Computed values

Calculations on a Cl atom (bonded to Ti of the surface) of reacted SiMe2Cl2 (split into C2H6ClSi (on Si and Ti) and Cl (on Ti)) on pristine C54 TiSi2(001) (coverage 0.64 per nm²) with RPBE ΔSCF on r2SCAN+rVV10 geometries (remark: not checked against measurements; the thin slab distorts; the surface is metastable, as it has a lower form; other products may be lower) yield a core-level Cl 2p3/2 binding-energy shift (relative to Cl bonded to Si in gaseous SiMe2Cl2, after adding the adsorbate-free surface's work function) of -3.92 eV. Calculations on H loss from adsorbed AlH(CH3)2 to give Al(CH3)2* and H* on the Al/Sc termination of Al3Sc(111) after preadsorption of 5.2 I atoms nm⁻² (1.16 nm² cell) with harmonic transition-state theory on RPBE//rev-vdW-DF2 (remark: the layer rearranges into a higher form than its reference, and a lower one may exist) yield a 300 °C reverse rate constant per site at unit coverages, log10(k/s⁻¹) of 10.7.